Simulation summary

At the r²SCAN level, an O vacancy with added H and OH near the interface of SiO2 on Si0.75Ge0.25(001) strained to Si (in the Si0.75Ge0.25, 0.3 Å away from interface 1) (remark: one site in one model; shallow levels aren't counted; a lower structure may be missing) shows a stable charge state across the Si0.75Ge0.25 band gap of 0.00 e.